Computed values

[HISS] an O vacancy with added F near the interface of orthorhombic HfO2(100) on amorphous SiO2, 0.3 Å into the orthorhombic HfO2 from interface 1 (remark: one site in one model; not checked against measurements): binding energy (positive if bound) relative to a free F atom (Fermi level at the VBM of orthorhombic HfO2) = 1.86 eV, binding energy (positive if bound) relative to a free F atom (Fermi level at mid-gap of orthorhombic HfO2) = 5.31 eV, binding energy (positive if bound) relative to a free F atom (Fermi level at the CBM of orthorhombic HfO2) = 1.65 eV
[DFT-r2SCAN] Si_3≡Si• + F near the HfSiO4/Si(001) interface, in the silicon layer, 0.6 Å away from interface 2 with HfSiO4, bottom (001) face (remark: one site in one model; the site was built around H, so may be tight; a lower structure may be missing; not checked against measurements): energy gain on capture of a free F atom (positive if bound) without change of the charge state 0 = 5.79 eV, energy required to remove F as a free atom with EF at the top of the Si valence band = 5.79 eV, binding energy Eb with respect to a free F atom (EF at Si mid-gap, Eb > 0 if bound) = 5.79 eV, F detachment energy to a free atom (electron chemical potential at the Si conduction band bottom, positive if bound) = 5.62 eV